According to r²SCAN, one B atom captured by the Al monovacancy in Al$_2$Cu in I4/mcm, #140 (B with 4 Al and 4 Cu neighbors) has a nearest B–Al separation of 2.20 angstrom, a nearest B–Cu separation of 2.37 angstrom and an off-center displacement of B from the vacancy at the nearest ideal Al site of 1.25 angstrom.